First-principles data

At the transition-state theory on RPBE with rev-vdW-DF2's prefactor level, H/β-Mo₂N(001) (single adatom, clean surface) (remark: the same calculation in r2SCAN+rVV10 missed its lab check on barriers) shows a rate per path of hopping in the second easiest direction (25 °C) of 4.6e+07 s⁻¹, a rate per path of hopping in the second easiest direction (100 °C) of 6e+08 s⁻¹, a rate per path of hopping in the second easiest direction (250 °C) of 1.1e+10 s⁻¹ and a rate per path of hopping in the second easiest direction (400 °C) of 5.6e+10 s⁻¹. According to HSE06 at r2SCAN's lattice, H in an interstitial position in indium phosphide (InP) (charge +1, C3v symmetry) (remark: further local modes may be missing) has a bond length H-P (at the defect, 64-site cell, one k-point) of 1.416 Å. According to r2SCAN with HSE06 band edges, Al incorporated on the Nb sublattice in ferroelectric lithium niobate (remark: the host's gap is unsure; the carriers probably lie mostly on the host's atoms) has a transition level above valence band (+4/+3) of 1.01 eV and a transition level below conduction band (+4/+3) of 4.02 eV. At the r2SCAN+rVV10 level, the etch step *WOCl2 + *Cl → WOCl3(g) (the W is an adatom, and takes Cl from the terrace) on W(110) with 5.3 Cl/nm² on the terrace (1.13 nm² cell) (remark: not checked against measurements) shows a reaction energy (to the adsorbed products, before desorption) of 0.43 eV and a reaction energy (to the adsorbed product in its lowest form found) of 0.10 eV. At the rev-vdW-DF2 level, the decomposition of adsorbed Co(CH₃N(CH₂)CH₂CH₂N(CH₃)CH₃) to an adsorbed Co atom and adsorbed CH₃N(CH₂)CH₂CH₂N(CH₃)CH₃ on the Si-terminated (111) surface of CoSi₂ shows a Co-C distance in the transition state (breaking bond) of 2.78 Å, a magnitude of the transition state's imaginary frequency (rigid slab) of 35 cm-1, a net Bader charge on the adsorbate in the transition state of -0.80 e and a zero-point correction to the forward barrier of -0.08 eV. At the r²SCAN level, Ga on Sn's site next to Nb on Sn's site in rutile SnO2 [P42/mnm] (charge 0) (remark: such values missed their lab check, which had only other elements) shows an initial-state Sn 3d binding-energy shift from the perfect crystal (one atom 4.7 Å from the defect's centre) of -0.13 eV and an initial-state Sn 3d binding-energy shift from the perfect crystal (one atom 4.9 Å from the defect's centre) of 0.11 eV. According to HSE06-D3(BJ)//r2SCAN+rVV10, the reaction Zn(NMe2)* + F* → Zn vacancy + ZnF(NMe2)(g) at a top Zn atom (originally bonded to 5 F) on ZnF2(110) (1.65 nm² cell) (remark: not checked against measurements) has a desorption energy of the etch product of 3.01 eV. According to ωB97M-V/SMD//B3LYP-D4, the aqueous cleavage of the Si-O bond of Si(CH3)3-OSi(OH)3 (a cluster model of a silylated oxide or low-k film) by acid hydrolysis with H3O⁺ (3 further explicit waters, etchant at 1 mol/L, direct path with no adduct) (remark: this method missed its lab check; probably too high, as the hydronium must stay beside the bond) has a Gibbs energy of the reactant complex relative to the separated reactants (25 °C) of 25.7 kJ/mol, a Gibbs energy of the transition state relative to the separated reactants (Si-O forms, Si-O breaks and H transfer, 25 °C) of 93.3 kJ/mol and a Gibbs energy of the product complex relative to the separated reactants (25 °C) of 46.0 kJ/mol. At the PBE0-D3(BJ)/SMD//B3LYP-D4 level, acidic Si–O hydrolysis (cluster: Si(OSiH₃)₂(OCH₃)-OSiH₃, model for: SiO₂, etchant: aq. H₃O⁺) (3 further explicit waters, etchant at 1 mol/L, associative path) (remark: this method missed its lab check; probably too high, as the hydronium must stay beside the bond) shows a Gibbs energy of the reactant complex relative to the separated reactants (25 °C) of 27.9 kJ/mol, a Gibbs energy of the first transition state relative to the separated reactants (Si-O forms and 2 H transfers, 25 °C) of 89.2 kJ/mol, a Gibbs energy of the first intermediate relative to the separated reactants (adduct, 25 °C) of 88.6 kJ/mol, a Gibbs energy of the second intermediate relative to the separated reactants (adduct, 25 °C) of 84.8 kJ/mol, a Gibbs energy of the second transition state relative to the separated reactants (Si-O breaks, 25 °C) of 87.1 kJ/mol and a Gibbs energy of the product complex relative to the separated reactants (25 °C) of 43.7 kJ/mol. At the PBE0-D3(BJ)//ωB97X-D3(BJ) level, electron-impact cracking of GeBrI₂ gas to GeI₂⁺ + Br + 2e⁻ (remark: not checked against measurements) shows a thermochemical threshold energy at 0 K of 10.64 eV. At the transition-state theory with Eckart tunneling on r2SCAN-D4//ωB97X-D3(BJ) level, the gas-phase reaction SiCl(CH3)3 + cyclo[CH2SiH2CH2SiH2] → Si(CH3)3(CH2SiH2CH2SiH2Cl) (second reactant: a molecular model of a carbosilane ring of two Si; surface modeled: a low-k organosilicate) (remark: not checked against measurements; another of the model's groups binds in the highest saddle, which may lie too low) shows a log10 of the rate constant in cm³ molecule⁻¹ s⁻¹ (100 °C, high-pressure limit) of -43.6, a log10 of the rate constant in cm³ molecule⁻¹ s⁻¹ (200 °C, high-pressure limit) of -37.7, a log10 of the rate constant in cm³ molecule⁻¹ s⁻¹ (300 °C, high-pressure limit) of -33.8 and a log10 of the rate constant in cm³ molecule⁻¹ s⁻¹ (400 °C, high-pressure limit) of -31.0. According to optB88-vdW on rev-vdW-DF2 geometries, an ordered monolayer of the alcohol C18H38O (R-OH → RO* + H*, R = octadecyl, H* on a surface anion) on TiO₂(101) (anatase, clean surface) (3.45 molecules per nm², 2 per cell) (remark: this kind of calculation missed its lab check; such changes were mostly too negative; protons moved, so the layer isn't quite the equation's product) has a change in work function on coating (the step in the vacuum level, with no band bending) of -1.72 eV. At the RPBE//rev-vdW-DF2 level, the reaction SiClF* → SiCl* + F* on Si-terminated Mo5Si3(110) shows an activation barrier from the adsorbed reactant of 0.91 eV. According to GGA-PBEsol, cubic rhodium (Rh) [Fm3̄m, No. 225] (under a constant hydrostatic pressure of 4 GPa, in tension along [100], other stresses relaxed, stress and strain counted from the hydrostatic state) (remark: past the first instability in r2SCAN) has a true tensile stress (at 12.5% tensile strain) of 33.9 GPa, a true tensile stress (at 15% tensile strain) of 36.4 GPa, a true tensile stress (at 17.5% tensile strain) of 38.2 GPa, a true tensile stress (at 20% tensile strain) of 39.5 GPa, a true tensile stress (at 22.5% tensile strain) of 40.8 GPa and a true tensile stress (at 25% tensile strain) of 42.0 GPa. According to r2SCAN+rVV10, wurtzite Al₀.₆₇Sc₀.₃₃N with 2.08% Zn and 2.08% Ti on the cation sublattice (stress-free, one quasi-random Al30Sc16TiZnN48 cell) has a longitudinal sound speed along c at open circuit of 8.63 km/s. At the transition-state theory on rev-vdW-DF2//r2SCAN+rVV10 (no better than guessing on published processes) level, the initial uptake of bis(ethylcyclopentadienyl)ruthenium after the inhibitor butylamine (100 Pa; a layer with a one-molecule gap in each cell wherever it stays) on bare Ru(0001) versus amorphous Si3N4 with 4.3 NH2 and 4.3 NH per nm² (precursor at 10 Pa) (remark: this method missed its lab check on sticking probabilities; first steps on ideal surfaces, not a film's selectivity; one patch of a glass that a learned potential made; the slab has a lower form; this approach missed its lab check on selectivity; uptake on Ru(0001) may be too high; uptake on Si3N4 is rough) shows a log10 of the uptake rate on Ru(0001) over that on Si3N4 (150 °C) of 24.3, a log10 of the uptake rate on Ru(0001) over that on Si3N4 (250 °C) of 20.7 and a log10 of the uptake rate on Ru(0001) over that on Si3N4 (350 °C) of 18.2. At the r²SCAN level, an O atom (bonded to 3 In and 1 Ga; to 2 In and 1 Ga without the defect; 2.97 Å from the defect) at interstitial H (charge -1; as H on metal; nearest metals Ga at 1.6 Å, In at 2.1 Å, In at 2.7 Å, Zn at 3.3 Å and In at 3.4 Å) in a-InGaZnO₄ (remark: such values missed their lab check; a learned potential made the glass; usually not the lowest form at this charge) shows a quadrupole coupling C_Q of ¹⁷O of 3.39 MHz and a field-gradient asymmetry η of 0.04. According to r²SCAN, Ge incorporated on the C sublattice in cubic tantalum carbide (TaC) [Fm3̄m, No. 225] (rich limits set by the pure elements or spontaneous vacancies, ignoring other compounds) (remark: not checked against measurements) has a solution energy (Ta-rich, Ge from bulk Ge) of 3.97 eV and a solution energy (C-rich, Ge from bulk Ge) of 4.60 eV. According to r2SCAN+rVV10, F/Ge(100)-(2×1) (atomic adsorption, each dimer precovered with one OH and one H, all OH on one side of the row) (coverage 0.78 per nm²) (remark: a bond of the surface opens) has a net Bader charge on the adsorbate of -0.77 e, a vacuum level shift on adsorption of 0.23 eV and a magnitude of the adsorbate's Hirshfeld spin moment of 0.01 μB. According to scalar-relativistic r2SCAN, the As + Hg system (two neutral atoms in free space) (lowest electronic state found, relative to the separate atoms) (remark: not checked against measurements) has an interaction energy (0.8 Å apart) of 572.0 eV, an interaction energy (0.9 Å apart) of 353.8 eV, an interaction energy (1 Å apart) of 221.1 eV, an interaction energy (1.1 Å apart) of 138.4 eV, an interaction energy (1.2 Å apart) of 87.49 eV and an interaction energy (1.3 Å apart) of 55.85 eV. At the r2SCAN+rVV10 level, Ti-doped rocksalt GaN with Ti on 12.5% of cation sites and charge-compensating cation vacancies on 4.17% (stress-free, one quasi-random Ga40Ti6N48 cell) (remark: not checked against measurements) shows a lattice constant a of 4.216 Å. At the r²SCAN level, layered hexagonal GaN alloyed with Sc (58.3% of the cation sublattice), flat layers imposed (stress-free, one quasi-random Sc28Ga20N48 cell) (remark: not checked against measurements) shows an energy relative to the wurtzite phase of 40.6 meV per formula unit. According to r2SCAN+rVV10, an isolated Au adatom on free-standing 1H-phase monolayer MoS₂ with one S vacancy in the top surface, strained biaxially by +6% (tensile) (at the transition state for passing through) (remark: the highest hop lies on one face, not in the crossing) has a deformation energy of the sheet of 0.09 eV. According to PBEsol on r2SCAN geometries, Ni impurity in trigonal tantalum hemicarbide (Ta₂C) [P3̄m1, No. 164] (rich limits set by the pure elements or spontaneous vacancies, ignoring other compounds) (remark: not checked against measurements) has an equilibrium activation energy of diffusion as an interstitial, from its most stable site (Ta-rich) of 3.43 eV and an equilibrium activation energy of diffusion as an interstitial, from its most stable site (C-rich) of 4.43 eV.